DFT results

Within LAK, CaCu2Si2 (space group I4/mmm, #139) (remark: not checked against measurements) is found to have a ρ₀λ product along a (constant mean free path approximation) of 14.1 ×10⁻¹⁶ Ω m², a ρ₀λ product along c (constant mean free path approximation) of 10.1 ×10⁻¹⁶ Ω m² and a (ρ₀λ)_avg, average over transport directions, constant mean free path of 12.4 ×10⁻¹⁶ Ω m².